DFT results

| Formula | Case | Functional | Remark | Transition level above valence band of amorphous In2O3 (+1/0) [eV] | Transition level below conduction band of amorphous In2O3 (+1/0) [eV] | Transition level above valence band of amorphous HfO2 (+1/0) [eV] | Transition level below conduction band of amorphous HfO2 (+1/0) [eV] |
|---|---|---|---|---|---|---|---|
| interstitial O near the interface of amorphous HfO2 on amorphous In2O3 | 2.9 Å into the amorphous In2O3 from interface 2, bonded to 1 Hf + 2 In at charge +1, bonded to 4 In at charge -2 | DFT-HSE06 | one site in one model; the glass itself may hold the carrier; the defect moves or rebonds away from this site; a charge may be bound only by the small cell; this method missed its lab check | 1.08 | 0.96 | 1.10 | 4.45 |